[r²SCAN] Y2ScAlO6 in R-3: orientationally averaged effective hole mass (harmonic average) = 0.999 m₀
[rVV10] 3R-Lu2CCl2, at 1.5 GPa: average volume per atom = 19.8 Å^3/atom
[PET-OMat-S (machine-learned potential)] VRh2Ir in Ama2: E_f = -0.44 eV/atom
[rVV10] TiP2S6 in R3: orientationally averaged effective hole mass (harmonic average) = 1.220 m₀, G_Hill = 14.65 GPa, aggregate Young's modulus Y (VRH) = 36.28 GPa, second-order elastic constant C11 = 70.15 GPa, second-order elastic constant C12 = 20.79 GPa, second-order elastic constant C13 = 3.16 GPa